Simulation summary

| formula | symmetry | case | functional | remark | CBM effective mass [m0] |
|---|---|---|---|---|---|
| C<sub>2</sub>H<sub>6</sub>N<sub>10</sub>O<sub>2</sub> | No. 2 | (001) plane strained biaxially by -1% | r2SCAN+D4 | doubtful | 4.48 |
| C13H11Br2N2Sb | Cm | +1.6% biaxial strain in the (001) plane | r2SCAN meta-GGA | doubtful | 3.76 |
| germanium carbide | No. 156 | at a pressure of 6 GPa | DFT-LDA | - | 0.48 |
| Al<sub>5</sub>CuS<sub>2</sub>Se<sub>6</sub> | No. 160 | - | BLYP | - | 0.17 |